Computed values

Ru(MeCp)2 adsorbed on Ru(0001) precovered with 1.3 (MeCp) per nm², periodic surface cell of 1.59 square nanometres by optB88-vdW//rev-vdW-DF2 (remark: the same calculation in rev-vdW-DF2 missed its lab check on clean surfaces) => chemisorption or physisorption energy (negative if bound) -1.03 eV, E$_{ads}$ − E$_{ads}$(clean surface), positive if weaker 0.24 eV
gallium zinc oxide (amorphous, 2 Ga per 1 Zn), O atom (bonded to 2 Ga and 1 Zn; 3.18 Å from the defect) at interstitial H (charge -1; as H on metal; nearest metals Zn at 1.7 Å, Ga at 1.7 Å, Ga at 2.8 Å, Ga at 3.0 Å and Ga at 3.4 Å) by HSE06 on r2SCAN geometries (remark: such values missed their lab check; a learned potential made the glass; usually not the lowest form at this charge) => C_Q (e²qQ/h) of ¹⁷O 5.48 MHz
C-type Dy$_2$O$_3$, rhenium-for-dysprosium substitution (Re$_\text{Dy}$), Wyckoff 8a site with 6 O neighbours, mean distance 2.28 Å, under the most favourable growth conditions, Δμ_Re = 0 eV and Δμ_Dy = -5.42 eV relative to the elemental phases by r2SCAN with HSE06 band edges (remark: the defect may not keep this charge in a larger cell; the guest's 4f shell is frozen; not checked against measurements) => defect formation energy of the -2 charge state for E$_F$ at the valence band edge 13.51 eV
a-In–Ga–Zn–O with cation ratio In:Ga:Zn = 2:3:1, O atom (bonded to 1 In and 2 Ga; to 2 Ga without the defect; 3.26 Å from the defect) at an O vacancy holding one H (charge +1; as H on metal; the missing O was bonded to 1 In, 2 Ga and 1 Zn; nearest metals Ga at 1.8 Å, Zn at 2.2 Å, In at 2.4 Å, Ga at 3.1 Å and Zn at 3.5 Å) by HSE06 on r2SCAN geometries (remark: such values missed their lab check; a learned potential made the glass; includes a lasting rearrangement of the glass; the sign means little, as η is near 1) => C_Q (e²qQ/h) of ¹⁷O 4.39 MHz
InP, vacancy-phosphorus pair (V$_\text{In}$–P$_\text{In}$), charge -1, atom: P with 4 P at 2.18 to 2.26 Å, part of the defect by HSE06 ΔSCF on r2SCAN geometries (remark: such values missed their lab check, which had only other elements; one k-point can split like atoms by about 0.3 eV) => ΔBE(P 2p) vs. defect-free bulk 2.94 eV
decomposition of N$_2$O* to NO* + N* over Mo(110) in the presence of coadsorbed cyclopentadienyl (Cp) at 2.3 nm⁻², periodic surface cell of 1.75 square nanometres by optB88-vdW//rev-vdW-DF2 (remark: the same calculation in rev-vdW-DF2 missed its lab check on clean surfaces' barriers; an adsorbed state may be short-lived; it may split as it lands) => E$_{TS}$ − E$_{IS}$, with the adsorbed reactant as initial state 0.44 eV
Co (Fm$\bar{3}$m), suspended (111)-oriented film, 3 nm in thickness,, conduction along [10$\bar{1}$] at 300 K, 15 atomic planes thick by RPBE on rescaled PBEsol geometries (remark: not checked against measurements) => ballistic Landauer conductance per unit width at μ − E$_F$ = -0.2 eV 46.9 G₀/nm, ballistic Landauer conductance per unit width at μ − E$_F$ = -0.1 eV 47.4 G₀/nm, ballistic Landauer conductance per unit width at μ − E$_F$ = +0.1 eV 51.4 G₀/nm, ballistic Landauer conductance per unit width at μ − E$_F$ = +0.2 eV 54.9 G₀/nm
reaction Cu(acac)2(g) + Zn(C2H5)2(g) → Cu(s) + Zn(g) + Hacac(g) + CH3C(CH2)OH(g) + CH2CO(g) + 2 C2H4(g), Hacac: acetylacetone (enol), acac: acetylacetonate by ωB97M(2) with measured sublimation enthalpies (remark: the same calculation in ωB97M-V missed its lab check) => reaction enthalpy at 298 K 2.92 eV
elementary step Al(CH$_3$CH(CH$_2$)CH$_3$)3(a) + CuCl(a) → Al(CH$_3$CH(CH$_2$)CH$_3$)3Cl(a) + Cu(a) on Al/Cu-terminated η2-CuAl (001) (axes b < c < a) by harmonic transition-state theory on optB88-vdW//rev-vdW-DF2 (remark: the same calculation in rev-vdW-DF2 missed its lab check on barriers; only an estimate, as no saddle converged) => log10(k$_{rev}$/s⁻¹) at 300 °C, per site at unit coverages 0.0
TiN(001)/a-Ta$_2$O$_5$/TiN(001) (+5.2 O/nm²), Ta atom (bonded to 5 O at 1.83 to 2.14 Å; 2.4 Å from the defect's centre; 3.3 Å into the amorphous Ta2O5 from the electrode's outer plane) at an O vacancy (1.9 Å into the amorphous Ta2O5 from the electrode's outer plane) in a stack by r2SCAN ΔSCF (remark: atoms' shifts narrowly missed their lab check; one small model of the interface; a lower structure may be missing; a final state screened by an electron from the metal, up to 1 eV under the poorly screened one) => change in the same atom's Ta 4f binding energy on introducing the defect 0.07 eV
InGaZnO$_4$ quenched into the amorphous state at 3 K ps⁻¹, Ga atom (bonded to 4 O; to 5 O without the defect; 2.43 Å from the defect) at an O vacancy (charge +2; the missing O was bonded to 2 Ga and 2 Zn; nearest metals Ga at 2.1 Å, Zn at 2.2 Å, Zn at 2.3 Å, Ga at 2.4 Å and In at 3.4 Å) by HSE06 on r2SCAN geometries (remark: such values missed their lab check; a learned potential made the glass; the sign means little, as η is near 1) => nuclear quadrupole coupling constant C_Q of ⁷¹Ga -13.7 MHz
CdSe (F-43m), cleavage on the (111) plane, cut between atomic planes 2.65 Å apart, with Cd outermost on one side and Se on the other by DFT-r2SCAN => traction at a rigid opening displacement of 1.4 Å 7.03 GPa, traction at a rigid opening displacement of 1.9 Å 4.16 GPa, traction at a rigid opening displacement of 2.6 Å 2.10 GPa, traction at a rigid opening displacement of 3.6 Å 0.80 GPa